a-InGaZnO₄ obtained at a quenching rate of 270 K ps⁻¹, In atom (bonded to 5 O; 2.02 Å from the defect) at an O vacancy (charge +2; the missing O was bonded to 2 In and 1 Zn; nearest metals Zn at 2.0 Å, In at 2.0 Å, In at 2.6 Å, Ga at 3.1 Å and Ga at 3.2 Å) by LAK on r²SCAN geometries (remark: such values missed their lab check, which had only other elements; a learned potential made the glass; the sign means little, as η is near 1) → quadrupole coupling C_Q of ¹¹⁵In 129 MHz